DFT results

Compound & Space group & Case & Functional & Remark & Result & measured \\
\hline
tetragonal LaScAl$_2$O$_6$ & P4/mmm, No. 123 & - & DFT (PBE) & - & hole conductivity effective mass (directional harmonic mean) 0.770 m₀ & - \\
rhombohedral ordered PbS$_{0.5}$Se$_{0.5}$ & R3m, No. 160 & - & DFT (PBEsol) & - & hole conductivity effective mass (directional harmonic mean) 0.621 m₀ & - \\
NASICON-type CaTi$_4$P$_6$O$_{24}$ & - & +0.75% uniaxial strain along [0001] & PW91 & doubtful & hole conductivity effective mass (directional harmonic mean) 5.774 m₀ & - \\
tetragonal Cu$_2$GaAlSe$_4$ & I-4, No. 82 & - & GLLB-SC & - & hole conductivity effective mass (directional harmonic mean) 0.307 m₀ & - \\
monoclinic MgCdZn$_2$Te$_4$ & Pm, No. 6 & - & DFT (PBEsol) & - & hole conductivity effective mass (directional harmonic mean) 0.281 m₀ & - \\
zinc-blende ZnS & - & - & r2SCAN meta-GGA & - & hole conductivity effective mass (directional harmonic mean) 0.394 m₀ & hole mass 0.59 m_e (zincblende, 300 K) \\
rhombohedral LaLuAl$_2$O$_6$ & R32, No. 155 & - & DFT (PBEsol) & - & hole conductivity effective mass (directional harmonic mean) 0.922 m₀ & - \\
orthorhombic ordered GeS$_{0.5}$Se$_{0.5}$ & Pmn2$_1$, No. 31 & -1% biaxial strain in the (010) plane & GLLB-SC & - & hole conductivity effective mass (directional harmonic mean) 0.285 m₀ & - \\
tetragonal CdSn$_2$ZnO$_4$ & P4/nmm, No. 129 & - & r²SCAN+D3(BJ) & - & hole conductivity effective mass (directional harmonic mean) 0.601 m₀ & - \\
monoclinic Mo$_4$S$_3$Se$_2$Te$_3$ & Pm, No. 6 & +3% biaxial strain in the (001) plane, other dimensions held & DFT-LDA & - & hole conductivity effective mass (directional harmonic mean) 0.952 m₀ & - \\
ZrSiC2 & P63mc & -3% biaxial strain in the (0001) plane, other dimensions held & DFT (PBEsol) & - & hole conductivity effective mass (directional harmonic mean) 0.567 m₀; elastic strain energy 30.40 meV atom⁻¹; mean in-plane stress (negative in compression) -13.03 GPa & - \\
cubic lead fluoride (PbF$_2$) & Fm-3m, No. 225 & at 2.5 GPa & GLLB-SC & doubtful & hole conductivity effective mass (directional harmonic mean) 4.816 m₀ & - \\